DFT results

amorphous In-Ga-Zn oxide (In:Ga:Zn = 4:2:3), O atom (neighbours Ga at 1.83 Å (which has 3 O), Zn at 2.17 Å (4 O), In at 2.21 Å (5 O), In at 2.22 Å (6 O); 3.08 Å from the defect) at an O vacancy (charge +1; the missing O was bonded to 1 In, 1 Ga and 2 Zn; nearest metals Ga at 1.7 Å, Zn at 2.1 Å, Zn at 2.2 Å, In at 2.4 Å and Zn at 3.5 Å) by HSE06 on r²SCAN geometries (remark: a learned potential made the glass; this form is never the stable one in HSE06) => net s spin on the atom (in its PAW sphere) 0.004 electrons, net p spin on the atom (in its PAW sphere) 0.054 electrons
amorphous In-Ga-Zn oxide (In:Ga:Zn = 1:2:1), Ga atom (bonded to 4 O; 2.69 Å from the defect) at interstitial H (charge +1; as a hydroxyl; nearest metals Ga at 2.4 Å, Ga at 2.4 Å, Zn at 2.4 Å, Ga at 2.7 Å and Zn at 2.9 Å) by LAK on r²SCAN geometries (remark: such values missed their lab check; a learned potential made the glass) => quadrupole coupling C_Q of ⁷¹Ga -6.9 MHz
Hf2 In1 Pd2 (#127) by LAK (remark: not checked against measurements; the lattice has imaginary phonons at 295 K in one or more functionals) => ballistic conductance per area (across the (001) plane) 0.714 ×10¹⁵ S/m², ballistic conductance per area (across the (100) plane) 0.282 ×10¹⁵ S/m², ballistic conductance per area (across the (110) plane) 0.259 ×10¹⁵ S/m², ballistic conductance per area (across the (101) plane) 0.662 ×10¹⁵ S/m², ballistic conductance per area (across the (111) plane) 0.625 ×10¹⁵ S/m², ballistic conductance per area (mean over all planes) 0.460 ×10¹⁵ S/m²
OH-terminated α-cristobalite SiO2(101) bearing 4.9 single Si–OH groups per square nanometer, Al atom (in C12H31AlN3; bonded to 3 N, and to O of the surface) of reacted Al(NEt2)3 (turned into C12H31AlN3 (with H from the slab, on O)), coverage 0.61 per nm² by r²SCAN on r²SCAN+rVV10 geometries (remark: other products may be lower) => Bader charge of Al (ground state) 2.42 e, Bader charge of Al (with the core hole, counting its charge) 2.77 e, adsorbate's gain of Bader electrons with the core hole (which overstates the charge transfer) 0.16
gaseous HfF3, name: hafnium trifluoride by ωB97X-D3(BJ) => harmonic wavenumber (mode 1 of 6 in ascending order) 47 cm-1, harmonic wavenumber (mode 2 of 6 in ascending order) 144 cm-1, harmonic wavenumber (mode 3 of 6 in ascending order) 145 cm-1, harmonic wavenumber (mode 4 of 6 in ascending order) 638 cm-1, harmonic wavenumber (mode 5 of 6 in ascending order) 638 cm-1, harmonic wavenumber (mode 6 of 6 in ascending order) 646 cm-1
H-decorated MoS2 single layer, 1.4 H adatoms per nm², reaction 1/2 H2(g) → H(surface), 1.40 nm² cell by rev-vdW-DF2//r²SCAN+rVV10 (remark: not checked against measurements) => mean reaction energy (from zero up to this coverage) 1.47 eV
Zn and Hf co-doped wurtzite GaN (16.7% and 16.7% of cation sites, respectively), (0001) film at 0% biaxial strain, one quasi-random Ga32Zn8Hf8N48 cell by DFT-r2SCAN (remark: not checked against measurements) => electromechanical coupling kt² 6.2 %
aqueous cleavage of the Si-O bond of Si(OH)3-OH by HO2⁻ (keeping its O-O bond), 3 further explicit waters, etchant at 1 mol/L, associative path by r²SCAN-D4/SMD//B3LYP-D4 (remark: this method missed its lab check) => Gibbs energy barrier at 25 °C (largest rise from the reactants or any minimum reached first) 55.6 kJ/mol, log10 of the Eyring rate per bond in s⁻¹ (25 °C, 1 mol/L of etchant) 3.1
SiH4(a) + Cl(a) → SiH3(a) + HCl(a) step at the silicon-terminated (011) plane of the MnP-type phase of RhSi (indexed with b < a < c) by rev-vdW-DF2 (remark: not checked against measurements) => reaction energy (each species adsorbed separately) 0.30 eV
the gas-phase dissociation SiF2(OH)2 → SiF2(OH) + OH by PBE0-D3(BJ)//ωB97X-D3(BJ) (remark: not checked against measurements) => bond dissociation energy at 0 K 5.68 eV
pair of neutral Ti and Pd atoms in vacuum, lowest electronic state found, positive if the Pd end is positive by scalar-relativistic r²SCAN => dipole moment (1.2 Å apart) -3.48 D, dipole moment (1.3 Å apart) -0.64 D, dipole moment (1.4 Å apart) -0.92 D, dipole moment (1.5 Å apart) -1.11 D, dipole moment (1.6 Å apart) -1.30 D, dipole moment (1.8 Å apart) -1.87 D
MoF3/MoSi2(110) (tetragonal phase, Mo/Si-terminated) by RPBE//rev-vdW-DF2 (remark: the same calculation in rev-vdW-DF2 missed its lab check on binding energies) => harmonic free energy of adsorption at 10 Pa (200 °C) -1.38 eV, harmonic free energy of adsorption at 10 Pa (300 °C) -1.10 eV, harmonic free energy of adsorption at 10 Pa (400 °C) -0.83 eV
ZrO2:Dy (Pca2₁, 12.5% cation-site substitution, 3.12% of O sites vacant for charge balance), stress-free, one quasi-random Zr28Dy4O62 cell, single domain, axis 1 the long one and 3 along the polarization as counted from fluorite by r²SCAN+rVV10 (remark: a more distorted form of the stress-free polar phase is lower) => clamped-ion piezoelectric constant e33 0.54 C/m², internal-strain part of the piezoelectric constant e33 -1.64 C/m², clamped-ion elastic constant C33 413 GPa
gas-phase reaction Pt(MeCp)Me3 + H2 → Pt(MeCp)HMe2 + CH4 by PBE0-D3(BJ) (remark: not checked against measurements; oxidative addition wasn't searched) => activation enthalpy at 298 K (one step, from separated reactants) 160.2 kJ/mol, activation entropy at 298 K and 1 bar (one step, from separated reactants) -116 J/(mol K)
gas-phase dissociative ionization e⁻ + MoMeF3 → MoF3 + CH3⁺ + 2 e⁻ by PBE0-D3(BJ)//ωB97X-D3(BJ) (remark: not checked against measurements) => thermochemical threshold energy at 0 K 12.25 eV
amorphous Si3N4 with 4.3 NH2 and 4.3 NH per nm², reaction N-H* + HfCp(OMe)3 → N-Hf(C5H5)(OMe)2* + MeOH (HfCp(OMe)3 = (cyclopentadienyl)trimethoxohafnium) at a full inhibitor layer of acetic acid (bound by AcOH + NH2* → C2H3O2* + NH3; 4.3 per nm²), less one molecule per cell,, 1.16 nm² cell, gas at 10 Pa by transition-state theory on optB88-vdW//r²SCAN+rVV10 (remark: not checked against measurements; its edge-sharing tetrahedra may be unusually reactive; one patch of a glass that a learned potential made; the slab has a lower form; with estimated vibrations) => Arrhenius activation energy of the reaction from the adsorbed state (250 °C) 0.97 eV, log10 of the rate constant of the reaction from the adsorbed state in s⁻¹ (250 °C) -1.4, log10 of the reverse rate constant in s⁻¹ (250 °C) 10.8, log10 of the reaction probability per collision (250 °C) -9.0
pair of neutral Kr and Os atoms in vacuum, lowest electronic state found, spin-unrestricted by scalar-relativistic ωB97M-V (remark: unlike r2SCAN's) => net number of unpaired spins (0.35 Å apart) 0.00, net number of unpaired spins (2.2 Å apart) 2
M-phase (P21/c) HfO2 (100) film with 6 layers of metal ions and vacuum on both sides, with 3 H2O taken up on each face per 27 Å² cell by HSE06 on r²SCAN+rVV10 geometries (remark: this method missed its lab check; some molecules are loosely bound and turn easily; sensitive to the arrangement of H; the k-mesh can miss a band edge) => ionisation energy (from the bulk band edge, face with the higher vacuum level) 8.53 eV, ionisation energy (from the bulk band edge, face with the lower vacuum level) 7.29 eV
pristine ruthenium (0001) substrate, S atom (bonded to 3 Ru of the surface) of reacted H2S (split into S (on Ru) and 2 × H (on Ru)), coverage 0.99 per nm² by RPBE ΔSCF on r²SCAN+rVV10 geometries (remark: other products may be lower) => core-level S 2p3/2 binding energy (from the Fermi level, calibrated to one measured line) 161.54 eV
Mo(110) surface covered by half a monolayer of oxygen on triply coordinated sites in a (2×1) pattern, reaction SiMe3(NMe2) → C5H14NSi* + H* (by C-H scission, on the surface's metal atoms; SiMe3(NMe2) = (dimethylamino)trimethylsilane), 1.12 nm² cell, gas at 10 Pa by transition-state theory on r²SCAN+rVV10 (remark: this method missed its lab check on sticking probabilities) => Arrhenius activation energy of the reaction from the adsorbed state (250 °C) 0.36 eV, log10 of the prefactor of the reaction from the adsorbed state in s⁻¹ (250 °C) 14.7, log10 of the rate constant of the reaction from the adsorbed state in s⁻¹ (250 °C) 11.2, log10 of the reverse rate constant in s⁻¹ (250 °C) 12.3, log10 of the reaction probability per collision (250 °C) -0.4
tetragonal strontium titanium oxide (#140), oxygen–strontium divacancy (V(O)–V(Sr)), charge +1, spin 1/2, on the O site with 4 Sr and 2 Ti at a mean 2.49 Å, about C1 symmetry, nucleus: Sr with 12 O at 2.64 to 2.96 Å, 2.94 Å from the atom with the most spin by PBEsol on HSE06 geometries (remark: this charge is never the stable one; some of the distortion may be the host's own) => quadrupole coupling eQVzz/h of ⁸⁷Sr -17.5 MHz, net spin on the atom (in its Voronoi cell) -0.002 electrons
HfZrO4 (P21), P on O's site, an ordered alloy, on the 2a site with 2 Zr + 1 Hf + 1 O neighbours at a mean 2.21 Å, with the pure elements as reservoirs by DFT-HSE06 (remark: not checked against measurements) => formation energy with Fermi level in mid gap 7.78 eV, most stable charge with Fermi level in mid gap 1 e, formation energy with Fermi level at valence band top (charge +3) -0.79 eV, formation energy with Fermi level at valence band top (charge +1) 4.90 eV, formation energy with Fermi level at valence band top (charge -1) 11.54 eV
anatase TiO2 (I41/amd), Se on O's site by DFT-HSE06 (remark: a further charge may be stable) => highest stable charge 6 e, lowest stable charge 0.00 e
WSi2 (tungsten silicide) (#139), C11b structure, in biaxial tension in (001), equal strains in the plane, free along its normal by RPBE => mean in-plane true stress (at 12% biaxial strain) 33.2 GPa
HCO* → CO* + H* on Ni/Si-terminated NiSi(111) by optB88-vdW//rev-vdW-DF2 (remark: not checked against measurements) => reaction energy (each species adsorbed separately) 0.48 eV
the gas-phase silylation AlH(CH3)2 + Si2Cl6 → AlH(SiCl3)(CH3) + SiCl3CH3 by transition-state theory with Eckart tunneling on ωB97M-V//ωB97X-D3(BJ) (remark: not checked against measurements) => log10 of the rate constant in cm³ molecule⁻¹ s⁻¹ (100 °C, high-pressure limit) -29.1, log10 of the rate constant in cm³ molecule⁻¹ s⁻¹ (200 °C, high-pressure limit) -26.3, log10 of the rate constant in cm³ molecule⁻¹ s⁻¹ (300 °C, high-pressure limit) -24.4, log10 of the rate constant in cm³ molecule⁻¹ s⁻¹ (400 °C, high-pressure limit) -23.0
borophosphosilicate glass (BPSG) with 3 B and 2 P atoms per 14 Si atoms (Si28B6P4O75 cell), reaction P=O + NH3 → P(NH2)-OH of one molecule with one P=O bond, at one 1.45 Å bond picked for a low transition state, with the attacked P bonded to O at 1.45, O at 1.56, O at 1.57 and O at 1.58 Å, and the double bond's O to P at 1.45 Å, the 1st of 2 such by rev-vdW-DF2 on r²SCAN+rVV10 geometries (remark: not checked against measurements; the glass is a bond-switching model) => energy of the molecule beside the bond before it reacts (relative to the free gas and the empty glass) -0.47 eV
pair of neutral Ca and Cu atoms in vacuum, lowest electronic state found, relative to the separate atoms by scalar-relativistic LDA (remark: not checked against measurements) => interaction energy (0.5 Å apart) 1074.2 eV, interaction energy (0.6 Å apart) 558.5 eV, interaction energy (0.7 Å apart) 307.9 eV, interaction energy (0.8 Å apart) 181.5 eV, interaction energy (0.9 Å apart) 112.1 eV, interaction energy (1 Å apart) 70.44 eV
CuAl2 (I4/mcm), interstitial P, most stable site, P taken from PH3 with release of H2 by r²SCAN+rVV10 on rescaled r²SCAN geometries (remark: not checked against measurements) => solution energy (without zero-point energy) 0.96 eV, solution energy (with zero-point energy from r2SCAN) 0.78 eV
interstitial O at the Σ3 (111)[1-10] symmetric tilt grain boundary in CsCl-type RhAl, one solute atom per 0.61 nm² by DFT-r2SCAN (remark: not checked against measurements; the fracture surfaces are metastable) => Rice-Wang change in the work of separation per solute atom (negative if embrittling) (solute left where the cleavage finds it) -1.61 eV, change in the work of separation per area (solute left where the cleavage finds it) -0.42 J/m², free-surface segregation energy from an interstitial site in bulk RhAl (negative if bound) (solute left where the cleavage finds it) -2.88 eV
WO2Cl2···CH3 pre-reaction complex for gas-phase abstraction leading to WO2Cl + CH3Cl, doublet by r²SCAN-D4//ωB97X-D3(BJ) (remark: not checked against measurements; strong spin-orbit coupling is left out) => enthalpy at 298 K relative to the separated reactants -6.1 kJ/mol
C5 Y4 (#55), r2SCAN structure, axes c < a < b by HSE06 + Boltzmann transport with a constant relaxation time (remark: the same calculation in r2SCAN missed its lab check on Hall coefficients for a constant mean free path) => ordinary weak-field Hall coefficient at 295 K (negative if electron-like) (field along a) -3.89 ×10⁻¹⁰ m³/C, ordinary weak-field Hall coefficient at 295 K (negative if electron-like) (field along b) -3.66 ×10⁻¹⁰ m³/C, ordinary weak-field Hall coefficient at 295 K (negative if electron-like) (field along c) 11.4 ×10⁻¹⁰ m³/C, ordinary weak-field Hall coefficient at 295 K (negative if electron-like) (averaged over directions) 1.29 ×10⁻¹⁰ m³/C